Calculated properties

RuSi in Pm-3m, no. 221, vacancy-assisted aluminum migration, replacing silicon, with a silicon-site vacancy as its partner / DFT-r2SCAN (remark: not checked against measurements; activation energies built on it missed their lab check) / migration barrier (in all three dimensions): 2.66 eV / top of the highest hop in which the guest moves (above the lowest guest-vacancy pair): 2.66 eV
N(CH3)2 transfer from adsorbed Al(N(CH3)2) to the Al-terminated NiAl(100) surface leaving an adsorbed Al atom / r2SCAN+rVV10//rev-vdW-DF2 (remark: this method puts whole depositions too far uphill) / reaction energy (each species adsorbed separately): -0.45 eV
RhAl in Pm-3m, dissolved Ga, rich limits set by the pure elements or spontaneous vacancies, ignoring other compounds / optB86b-vdW on r2SCAN geometries (remark: the same calculation in r2SCAN missed its lab check) / equilibrium activation energy of diffusion by Al vacancies, from its most stable site (Rh-rich): 1.88 eV / equilibrium activation energy of diffusion by Al vacancies, from its most stable site (Al-rich): 3.61 eV
Ir in Fm-3m, randomly placed As atoms on Ir sites, 12.0 per 100 lattice sites, atoms at rest, averaged over directions / LDA + Kubo-Greenwood on PBEsol geometries (remark: spin-orbit coupling, which is left out, would probably raise it) / residual resistivity: 51.7 μΩ cm / residual resistivity per defect concentration: 4.3 μΩ cm per % of sites